Simulation summary

When the (001) Zr5C4N surface [Immm] (16.4 Å thick layer) is calculated with DFT (r2SCAN), the mean NN distance is 2.272 Å, the geometric slab thickness excluding atomic radii is 14.67 Å and the shortest interatomic distance is 2.204 Å.